When tetragonal Y2Ge2O7 is calculated with r²SCAN, the ΔE_f is -2.8 eV per atom.
When Pt6Si5(001) [P2_1/m] grown on ZrO2(111) [Fm-3m] is calculated with r2SCAN+rVV10 (remark: this method failed a lab check: work of separation), the work of separation is 1.67 J/m².
When the MgGeAs2(001) [I-42d]/RbLaO2(10-14) [R-3m] interface is calculated with r2SCAN+rVV10 with HSE06 band edges, the valence-band edge of MgGeAs2 above that of RbLaO2 is 1.36 eV and the conduction-band edge of MgGeAs2 above that of RbLaO2 is -1.87 eV.
We ran r2SCAN+rVV10 on Al(100) [Fm-3m] grown on LaMg(100) [Pm-3m] and found that its work of separation is 2.20 J/m², its closest atomic contact across the interface is 3.26 Å and its contact potential difference Φ(Al) − Φ(LaMg) is 1.74 eV.